{"formula": "Cd5S3Se2", "sg": "C2", "case": "neutral S_i center, vs. pure elements, 30 atoms/cell", "xc": "SevenNet-0 (machine-learned potential)", "ΔEf [eV]": 1.17}
{"formula": "AgAu3Sn", "sg": "C2/c", "case": "neutral Ag vacancy, 30-atom cell, from the pure elements", "xc": "PET-OMAD-S (machine-learned potential)", "ΔEf [eV]": 0.43}
{"formula": "SnHf4Se10", "sg": "C2/m", "case": "neutral Sn_i center, vs. pure elements, 30 atoms/cell", "xc": "PET-OMat-S+D3(BJ) (machine-learned potential)", "ΔEf [eV]": 0.14}
{"formula": "Cu3Au2Pt", "sg": "C2/m", "case": "neutral Cu_Pt center, vs. pure elements, 36 atoms/cell", "xc": "SOGGA", "remark": "doubtful: it includes the strain energy of another functional's geometry", "ΔEf [eV]": 0.44}
{"formula": "Zn4Cd2S5Se", "sg": "Cm", "case": "neutral Se_i center, vs. pure elements, 36 atoms/cell", "xc": "DFT (r2SCAN)", "ΔEf [eV]": 1.93}
{"formula": "GaIn2Sc3N6", "sg": "Amm2", "case": "neutral V_Sc center (site 3 of 3), vs. pure elements, 24 atoms/cell", "xc": "DFT (r2SCAN)", "remark": "doubtful", "ΔEf [eV]": 9.49}
{"formula": "TaWSe3Te", "sg": "P3m1", "case": "neutral Se-on-Ta antisite (next to 6 Se), 36-atom cell, from the pure elements", "xc": "MACE-MPA-0 (machine-learned potential)", "remark": "doubtful: it includes the strain energy of another functional's geometry", "ΔEf [eV]": 3.57}
{"formula": "Ba3CaSn2O9", "sg": "P-3m1", "case": "neutral O vacancy (next to 1 Ca and 1 Sn), 30-atom cell, from the pure elements", "xc": "r2SCAN+D3(BJ)", "ΔEf [eV]": -0.29}
{"formula": "Sn3GaIn12", "sg": "P4/mmm", "case": "neutral V_In center (site 3 of 5), vs. pure elements, 32 atoms/cell", "xc": "DFT (r2SCAN)", "remark": "doubtful", "ΔEf [eV]": 0.04}
{"formula": "Cd5Zn2S4Se3", "sg": "R3m", "case": "neutral Se vacancy (site 1 of 3), 42-atom cell, from the pure elements", "xc": "r2SCAN+D4", "ΔEf [eV]": 2.58}
{"formula": "KGeH3", "sg": "Pmn2_1", "case": "neutral V_H center (site 2 of 2), vs. pure elements, 40 atoms/cell", "xc": "DFT (r2SCAN)", "remark": "doubtful: it includes the strain energy of another functional's geometry", "ΔEf [eV]": 0.89}
{"formula": "Ag3ZrS4", "sg": "P-43m", "case": "neutral Ag_Zr center, vs. pure elements, 32 atoms/cell", "xc": "SevenNet-0 (machine-learned potential)", "ΔEf [eV]": 6.78}